DFT results

| crystal | functional | remark | log10 doping limit (cm⁻³) |
|---|---|---|---|
| InP with 25% GaP, doped with 10^19.25 cm⁻³ Mg, grown at 725 °C with anion share 1 | VASP (PBEsol with hybrid band edges) | in holes, at the solubility limit | 16.68 |